Simulation summary

* Ni2AgPb [I4/mmm]: DFT-r2SCAN formation energy 0.22 eV/atom
* CoNi [P4/nmm]: r2SCAN+rVV10 (remark: doubtful: it includes the strain energy of another functional's geometry) formation energy -0.01 eV/atom
* Cs$_3$CuAgI [P4/mmm], periodic 1/1 multilayer: DFT-r2SCAN formation energy -0.42 eV/atom
* U$_2$BiSbTe$_2$ [P2$_1$/m], periodic 2/2 multilayer: DFT-HSE06 (remark: doubtful: it includes the strain energy of another functional's geometry) formation energy -1.06 eV/atom
* MnIr$_2$Co [P4/mmm]: SevenNet-0 (machine-learned potential) formation energy -0.09 eV/atom
* LuNi$_2$Sb [P6$_3$/mmc]: DFT-r2SCAN formation energy -0.61 eV/atom
* LaCuAuGe$_2$ [I$\bar{4}$m2]: WC (remark: doubtful: it includes the strain energy of another functional's geometry) formation energy -0.62 eV/atom
* Cu3In [Pmmn]: DFT-PBEsol formation energy 0.00 eV/atom
* CrHfCN [Pmma], periodic 2/2 multilayer: GAM (remark: doubtful: it includes the strain energy of another functional's geometry) formation energy -0.11 eV/atom
* Ga2Bi2SeS [P2/m], 2 + 2 superlattice: MS0 (remark: doubtful: it includes the strain energy of another functional's geometry) formation energy -0.30 eV/atom
* VCoSiGe [Pmm2], periodic 1/1 multilayer: DFT (LDA) (remark: doubtful: it includes the strain energy of another functional's geometry) formation energy -0.38 eV/atom
* HfTi$_6$In [P$\bar{6}$m2]: DFT-r2SCAN formation energy -0.03 eV/atom